| compound | case | method | remark | net Ru growth per cycle (100 °C) [atoms/nm²] |
|---|---|---|---|---|
| thermal atomic layer deposition of Ru on Ru(0001) using RuCl₄, CH₃CH₂I and H₂, pulsed in that order | doses: 10 Pa for 2 s then 100 Pa for 10 s then 100 Pa for 10 s, with 5 s purges | a mean-field microkinetic model on rev-vdW-DF2 (worse than guessing on published processes) | this model missed its lab check; no growth of Ru; that may be false, as this functional puts deposition too far uphill | 0.00 |